Calculated properties

DFT (r2SCAN) run on gallium selenide (GaSe) (space group I4/mcm), uniaxial strain ε = +2.4% along [110] finished: calculated smallest valence-to-conduction band gap at the same k-point = 0.315 eV [experimental value: unstrained GaSe (ε, P-6m2): smallest direct gap = 2.13 eV (single crystal, 4.2 K, magneto-optical absorption)]
DFT-PBE run on CdFeCs2C6N6 (space group Fm-3m) finished: E_f = -0.18 eV per atom
DFT-PBE run on MoW3Ta2N6 (space group Amm2), uniaxial strain ε = +4.5% along [010] finished: volume = 10.8 Å³ per atom
hybrid DFT (HSE06) run on SnSSe, ultrathin sheet finished: calculated electronic band gap = 0.81 eV